Formula & Space group & Method & Shear modulus G [GPa] & Young's modulus [GPa] & Negative ratio of transverse to axial strain & Mass density [g/cm³] & Inverse volume compressibility [GPa] & A$_U$ \\
\hline
PtNiSbO$_6$ & P4$_2$nm, #102 & r2SCAN+U & 90.3 & 237 & 0.31 & 7.98 & 208 & 2.0 \\